Simulation summary

With revPBE+D3, we obtain for MgZnAl4O8 [F-43m] (remark: doubtful: it includes the strain energy of another functional's geometry) a ΔH_mix relative to ZnAl₂O₄ (Fd3̄m) and MgAl₂O₄ (Fd3̄m) of -1.280 meV atom⁻¹.